Computed values

r2SCAN+rVV10 gives 6-atom gold cluster on the (111) surface of aluminum (unreacted with the surface) (remark: this method missed its lab check; a larger cell may hold a lower, longer shape) an energy of the heaped or upright form less the flat-lying form of 0.41 eV. ωB97M-V//ωB97X-D3(BJ) predicts that the gas-phase dissociative ionization e⁻ + BCl3(SMe2) → BCl2(SMe2) + Cl⁺ + 2 e⁻ (remark: not checked against measurements) has a thermochemical threshold at 0 K of 17.81 eV.